Computed values

formula  space group  method  me* [m_e]
triclinic BaCr2PaO8  P-1  r2SCAN+U  32.00